At the ωB97X-D3(BJ) level, RhCl3 + Ga(CH3)3 → Rh(CH3)Cl2 + Ga(CH3)2Cl (gas-phase ligand exchange) shows a Ga–C bond length (reacting bond, second reactant) of 1.97 Å, a Mayer bond order of the reacting Ga-C bond in the second reactant of 1.03 and a Ga Hirshfeld charge (reactant 2) of 0.52 e.
According to PW6B95-D3(BJ)//ωB97X-D3(BJ), the reactant complex of the gas-phase ligand exchange Ru(EtCp)(dmpd) + AlCl3 → Ru(EtCp)Cl + Al(dmpd)Cl2 (singlet; dmpd: 2,4-dimethylpentadienyl) (remark: not checked against measurements) has a ΔH(298 K) relative to separated reactants of -141.0 kJ/mol.
At the PBEsol on rescaled r2SCAN geometries level, a free-standing 2.98 nm thick (001) film of TiSi2 (titanium disilicide) in Fddd (a shortest and c longest, 14 atomic planes, 5.1 ordered N adatoms per nm² on the top side, I ∥ [100] at 300 K) (remark: not checked against measurements; functionals differ widely on its moments) shows a ballistic Landauer conductance per unit width at μ − E_F = -0.2 eV of 23.3 G₀/nm, a ballistic Landauer conductance per unit width at μ − E_F = -0.1 eV of 21.5 G₀/nm, a ballistic Landauer conductance per unit width at μ − E_F = +0.1 eV of 19.4 G₀/nm and a ballistic Landauer conductance per unit width at μ − E_F = +0.2 eV of 19.7 G₀/nm.
At the r2SCAN with semicore states level, an O atom (bonded to 3 Zn at 1.86 to 1.87 Å) in amorphous Ga-Zn oxide (Ga:Zn = 1:2) (defect-free, quenched sample 3) (remark: such values missed their lab check; a learned potential made the glass) shows a ¹⁷O QCC (C_Q) of 3.95 MHz.
According to HSE06-D3(BJ)//r2SCAN+rVV10, the etch step (*O)3Si(OCH3) + H2O(g) → (*O)3Si(OH) + CH3OH(g) (H2O replacing OCH3) on α-cristobalite SiO2(101) with 4.9 OCH3 per nm² (1.63 nm² cell) has a vacuum-referenced energy of the slab's lowest unoccupied state after reaction and desorption of any volatile product of -0.68 eV.
According to HSE06 ΔSCF on r2SCAN+rVV10 geometries, a Cl atom (bonded to Ge of the surface; accepting an H bond from O) of reacted ZrCl4 (split into Cl3HOZr (with OH from the slab, on O) and Cl (on Ge)) on (OH + H)/Ge(100)-(2×1) (one pair per dimer, all OH on one side of the row) (surface coverage 0.78 nm⁻²) (remark: its lab check passed, but had no case like this; other products may be lower) has a Cl 2p3/2 core-level binding energy (CLBE, from the surface's pre-adsorption vacuum level, aligned to one measured peak) of 203.43 eV.
According to transition-state theory on r2SCAN+rVV10, an isolated Ag adatom at the A-type step (square microfacet) of Os(0001) (remark: this method missed its lab check on barriers) has a rate constant k(25 °C) per path for terrace hops of 2.4e+10 s⁻¹ and a rate constant k(100 °C) per path for terrace hops of 5.3e+10 s⁻¹.
At the DD-PBE0 on HSE06 geometries level, Co on Ti's site in anatase TiO2 in I41/amd (charge -2, spin 3/2, about C2 symmetry, nucleus: Co with 6 O at 2.02 to 2.13 Å, part of the defect and with the most spin) (remark: transition-metal guests' couplings missed their lab check; the orbital term is left out, and may be large) shows an A_iso(⁵⁹Co) of -159 MHz and a ⁵⁹Co dipolar hyperfine term A_dip (A_∥ = A_iso + 2A_dip) of 27.9 MHz.
According to r2SCAN+rVV10, the antipolar Pbca phase of Hf0.5Zr0.5O2 with Sr and Nb substituted on 6.25% and 12.5% of the cation sites, respectively (zero stress, one Hf13Zr13Nb4Sr2O64 special quasirandom structure (SQS)) has an average Bader charge per Nb atom of 2.87 e, an average Bader charge per Hf atom of 2.73 e, an average Bader charge per Zr atom of 2.69 e, an average Bader charge per Sr atom of 1.59 e and an average Bader charge per O atom of -1.33 e.
According to r2SCAN+rVV10, tin(IV) dimethylamide adsorbed on the bare (111) surface of Al (undissociated, 0.91 molecules/nm²) (remark: partly dissociated, with a bond stretched by over 18%; at best metastable, as a reacted form is lower in r2SCAN+rVV10) has an E_def(surface) of 0.57 eV, a deformation energy of the adsorbate of 2.73 eV, an interaction energy between the distorted adsorbate and distorted surface of -6.09 eV and an E_ads,nl (nonlocal dispersion part of the adsorption energy) of -0.84 eV.
According to HSE06 on r2SCAN geometries, an In atom (bonded to 6 O; 3.65 Å from the defect) at an O vacancy with one H 3.3 Å away (charge -1; as H on metal; the missing O was bonded to 2 Ga and 1 Zn; the metals nearest to the vacant site are Ga at 1.6 Å, In at 2.0 Å, Ga at 2.2 Å, Zn at 3.3 Å and In at 3.7 Å) in amorphous InGaZnO_x (In/Ga/Zn molar ratio 10/1/1) (remark: such values missed their lab check, which had only other elements; a learned potential made the glass; it may ionize in a larger cell; metals trap two of the electrons, and in HSE06 such forms are almost never as stable as charge +1; includes a lasting rearrangement of the glass) has a C_Q(¹¹⁵In) of 297 MHz.
At the r2SCAN level, an O atom (bonded to 3 In and 1 Ga; to 3 In without the defect; 2.66 Å from the defect) at an O vacancy holding two H (charge +2; as one H on metal and a hydroxyl; the missing O was bonded to 2 In and 1 Ga; nearest metals Ga at 1.7 Å, In at 2.3 Å, In at 2.9 Å, In at 3.3 Å and Zn at 3.4 Å) in amorphous In-Ga-Zn oxide (In:Ga:Zn = 3:1:1) (remark: such values missed their lab check; a learned potential made the glass; includes a lasting rearrangement of the glass) shows a ¹⁷O QCC (C_Q) of 1.92 MHz and an asymmetry η_Q of the quadrupole coupling tensor of 0.58.
At the r2SCAN+rVV10 level, a free-standing (100) film of 8 cation layers cut from tetragonal (P42/nmc) Hf0.5Zr0.5O2 (indexed on a 3.6 × 3.6 × 5.2 Å cell, Hf and Zr in alternate planes, with 1 HF taken up on each face per 37 Å² cell) (remark: not checked against measurements; it may have no barrier to the lower form; only metastable) shows a surface energy σ (mean of both faces, relative to the crystal and free HF at 0 K) of 0.64 J m⁻², a ΔE vs. bulk m-phase (P21/c) and free HF at 0 K of 280.1 meV per cation and an E − E_min (E_min: lowest energy found for this film) of 2 meV per cation.
At the PBEsol ΔSCF on r2SCAN+rVV10 geometries level, a C atom (bonded to 3 H and C; one of 8 alike) of intact adsorbed Ti(OiPr)4 on bare NiSi(010), in the setting Pnma, whose b is the shortest axis (coverage 0.44 per nm²) (remark: not checked against measurements; the thin slab distorts; the surface is metastable, as it has a lower form; partly dissociated, with a bond stretched by over 18%) shows a core-level C 1s binding-energy shift (relative to C bonded to 3 H and C in gaseous Ti(OiPr)4, after adding the adsorbate-free surface's work function) of -0.20 eV.
At the HSE06 level, interstitial O in amorphous InGaZnO4 (cooling rate of 3 × 10¹² K/s) (at a site where it rests at charge 0 as a peroxide ion, with O bonded to Zn at 2.08 Å, Ga at 2.20 Å, Zn at 2.21 Å, and O bonded to Ga at 1.93 Å, In at 2.20 Å, Fermi level at the conduction band minimum, against ½O2) (remark: a learned potential made the glass; not checked against measurements, and a related check on crystals missed; one site in one model; includes a lasting rearrangement of the glass) shows a defect formation energy E^f[X^q] for q = -2 of -1.38 eV.
According to r2SCAN, a Ga atom (bonded to 4 O; 3.98 Å from the defect) at an O vacancy (charge +2; the missing O was bonded to 4 In; nearest metals In at 2.3 Å, In at 2.3 Å, In at 2.5 Å, In at 2.7 Å and Ga at 3.8 Å) in amorphous In-Ga mixed oxide with a molar In-to-Ga ratio of 2:1 (remark: not checked against measurements; a learned potential made the glass; without the cell's charged background, about 0.2 eV higher per unit of positive charge; with the core hole its sign may differ) has an initial-state Ga 1s core-level binding energy shift relative to the Ga average in the defect-free film of 0.29 eV and an initial-state chemical shift of the Ga 1s XPS binding energy from the same atom's defect-free value of -0.09 eV.